DFT results

Task: estimate the HSE result for Y2PTe (R-3m).
Answer: formation energy -1.81 eV per atom